## orthorhombic Cr5O12 in Pbcn
r²SCAN+U results
hole mass (along c): 22 m_e
hole mass (along a): 24 m_e
hole mass (along b): 28 m_e